First-principles data

lithium hexafluorotitanate (#136) | GW (G0W0 from HSE06) | calculated minimum vertical band gap: 9.663 eV
Hg2SnSiP4 (#39) | DFT-r2SCAN (remark: doubtful: the gap is so narrow that the bands may be inverted) | electron band mass: 0.06 m_0
Ga4AlP5 (I-4m2), at 4.5 GPa | DFT-PBEsol | calculated minimum vertical band gap: 1.355 eV
Zr3N (P6322), on the lattice of Zr3O | DFT-PBEsol | Voigt–Reuss–Hill shear modulus: 64.98 GPa | E_VRH: 170.7 GPa | C11: 238.2 GPa | C12: 120.8 GPa | C13: 100.4 GPa | C33: 254.0 GPa
C3Si (#51), +3% (001) biaxial strain | r²SCAN-L | average volume per atom: 8.4 Å³/atom
magnesium acetylide (#136), +1.5% (110) biaxial strain | r²SCAN50 | calculated energy band gap: 6.60 eV
SrZn5 (F-43m) | DFT-PBEsol | electronic DOS in a window of about ±0.2 eV centered on the Fermi energy: 0.383 states/eV per atom
HgCdSeTe (#160) | DFT-PBEsol | lowest zone-center optical phonon frequency (negative if imaginary): 22.96 cm^-1